Computed values

amorphous SiO2 with 4.1 OH per nm², band of the antisymmetric C-H stretch of CH3 bonded to O (2 modes per cell) at the reacting site after the step O-H* + SiMe3(OMe) → O-SiMe2(OMe)* + CH4, 1.5 nm² cell by rev-vdW-DF2 (remark: such values missed their lab check in r2SCAN+rVV10; one small patch, and a learned potential made the glass; the product may have lower forms) => harmonic freq. (intensity-weighted avg.) 3016 cm⁻¹
HfZrO4 (space group Pc), Si on Hf's site, net spin 0 μB at charge 0 and 1 μB at charge -1, in a metastable form at charge 0 by DFT-HSE06 => (0/1-) CTL above the VBM 4.83 eV, (0/1-) CTL below the CBM 0.79 eV
Ru(0001) surface with a (2×2) overlayer of O in hcp hollows at 0.25 ML coverage, band of the skeletal bend at W bonded to five F and O (mixed with the Ru-F stretch of F bonded to Ru and W; one mode per cell) at the reacting site after the step WF6 → WF5* + F*, cell area 1.0 nm² by r²SCAN+rVV10 (remark: the product may have lower forms) => share of the assigned vibration in the band 49 %
Langmuir–Hinshelwood step RhCl(PF3)2* + Si* → Rh(PF3)2* + SiCl* on the (211) surface of Rh precovered with 4.5 Si per nm², surface cell area 1.78 nm² by rev-vdW-DF2 (remark: this method missed its lab check on clean surfaces' barriers; the clean surface was searched harder than the layer; the clean surface's cell may differ in width) => transition-state destabilisation relative to the clean surface, both energies referenced to the gas (positive = less stable) -0.05 eV
low-density amorphous structure of InGaZnO4 at 5.53 grams per cubic centimetre, O atom (bonded to 1 In, 1 Ga and 2 Zn; 3.44 Å from the defect) at an O vacancy holding one H (charge -1; as H on metal; the missing O was bonded to 1 Ga and 2 Zn; nearest metals Zn at 1.2 Å, Zn at 1.8 Å, Ga at 1.9 Å, Zn at 3.3 Å and Ga at 3.8 Å) by LAK on r²SCAN geometries (remark: such values missed their lab check; a learned potential made the glass; it may ionize in a larger cell; metals trap two of the electrons, and in HSE06 such forms are almost never as stable as charge +1) => ¹⁷O quadrupolar coupling constant C_Q 1.99 MHz
amorphous phase of In-Ga-Zn-O with 1:3:6 cation stoichiometry, O vacancy holding one H (charge 0; as H on metal; the missing O was bonded to 1 Ga and 3 Zn; nearest metals Zn at 1.5 Å, Zn at 1.9 Å, Zn at 2.3 Å, Ga at 2.5 Å and In at 3.6 Å) by HSE06 on r²SCAN geometries (remark: not checked against measurements; a learned potential made the glass; it may ionize in a larger cell; this form is never the stable one in HSE06) => overall ESR hyperfine broadening from In, Ga and H nuclei (standard deviation σ) 17.6 mT, square root of the second central moment of the full EPR spectrum due to In, Ga and H hyperfine interactions without the nucleus contributing most 4.1 mT, participation ratio (PR) of the spin density as a fraction of a roughly 150-atom cell 0.049
amorphous phase of In-Ga-Zn-O with 1:4:1 cation stoichiometry, Ga atom (bonded to 4 O; 2.91 Å from the defect) at interstitial H (charge -1; as H on metal; nearest metals Zn at 1.6 Å, Ga at 1.8 Å, Ga at 2.4 Å, Ga at 2.8 Å and Ga at 2.9 Å) by HSE06 on r²SCAN geometries (remark: such values missed their lab check; a learned potential made the glass; usually not the lowest form at this charge; includes a lasting rearrangement of the glass) => ⁷¹Ga QCC (C_Q) -13.8 MHz
Mo (space group Im-3m), randomly distributed S_Mo substitutional defects, 6.0 for every 100 atomic sites of the perfect crystal by r²SCAN on PBEsol geometries => N(EF) 0.60 states/(eV atom)
the transition state of the gas-phase protolysis MgCp2 + HI → MgCpI + CpH, singlet path by ωB97X-D3(BJ) => Mg-C distance (breaking bond) 2.32 Å, bond order (Mayer) of the Mg–C bond undergoing cleavage 1.07, H-I distance (breaking bond) 1.70 Å, bond order (Mayer) of the H–I bond undergoing cleavage 0.74, r_Mg–I (forming bond) 3.06 Å, Mayer bond order of the developing magnesium–iodine bond 0.27
polar orthorhombic HfO2 (space group Pca21), nearest-neighbor Vac_O–Ti_Hf pair, charge +1, spin 1/2, on the O site with 4 Hf at a mean 2.18 Å, about C1 symmetry, nucleus: Ti with 6 O at 1.91 to 2.30 Å, part of the defect and with the most spin by r²SCAN on HSE06 geometries (remark: transition-metal guests' couplings missed their lab check; much of the isotropic part may be the PAW potential's error; the electron may be partly the host's own; the orbital term is left out, and may be large; in a test radical the isotropic part was over 25% off the all-electron value) => ⁴⁷Ti isotropic hyperfine coupling constant 1.99 MHz
a-Ga2O3, O atom (bonded to 3 Ga; 3.50 Å from the defect) at an O vacancy with one H 3.0 Å away (charge -1; as H on metal; the missing O was bonded to 3 Ga; the metals nearest to the vacant site are Ga at 1.0 Å, Ga at 1.8 Å, Ga at 2.5 Å, Ga at 3.0 Å and Ga at 3.2 Å) by DFT-r2SCAN (remark: such values missed their lab check; a learned potential made the glass; metals trap two of the electrons; includes a lasting rearrangement of the glass) => ¹⁷O quadrupolar coupling constant C_Q 6.48 MHz, ηQ 0.15
ordered Ga0.75Al0.25P (space group P-43m), point defect Li_Ga, ordered alloy by DD-RSH-CAM (remark: may be too deep) => ZPL position for electron capture by a center of charge -1 1.62 eV, reorganisation energy λ for electron capture by a centre of charge -1 0.37 eV, avg. phonon energy (e⁻ capture at q = -1) 34 meV, lower-bound Huang-Rhys factor for capture of an electron by the defect with charge -1 10.9, classical barrier for nonradiative electron capture in the -1 charge state 1.05 eV, photoluminescence peak energy for radiative recombination of a conduction-band electron with the defect in charge state -1 1.25 eV
luzonite Ga3AlAs4 (space group P-43m), Y on Al's site, an ordered alloy by DFT-r2SCAN => Bader charge on Y for defect charge state q = 0 1.80 e
rutile O2Sn, point defect Pt_Sn, charge-state-specific ground-state geometry by DFT-r2SCAN (remark: not checked against measurements) => minimum principal component of the elastic dipole tensor for q = 0 (positive = expansive) -5.1 eV, intermediate eigenvalue of the elastic dipole tensor in charge state 0 (positive for lattice expansion) -4.1 eV, highest principal component of the elastic dipole tensor, P_max (charge state 0, positive for expansion of the host) -3.5 eV
monoclinic O2Zr, point defect Nb_Zr, charge 0, spin 1/2, about C1 symmetry, nucleus: O with 3 Zr at 2.16 to 2.28 Å and 1 Nb at 2.17 Å, 2.17 Å from the atom with the most spin by DD-PBE0 on HSE06 geometries => a_iso(¹⁷O) 1.50 MHz, ¹⁷O dipolar hyperfine coupling T (A∥ = a_iso + 2T) -3.74 MHz, ¹⁷O NQCC -1.12 MHz, Voronoi spin population of the atom 0.033 electrons
AlN, point defect Ag_Al, q = +1, S = 3/2, without phonon–carrier scattering, orientational average by PBEsol (partly with r²SCAN force constants) + T-matrix and Boltzmann transport (remark: the same calculation in r2SCAN missed its lab check on dopants that give free carriers; the defect's scattering is probably a little low; leaves out scattering by the defect's spin or reorientation; from a small supercell, whose images affect the defect strongly) => n_defect for a 10% reduction in κL at room temperature 2.2e+18 cm⁻³, n_defect for a 50% reduction in κL at room temperature 4.7e+19 cm⁻³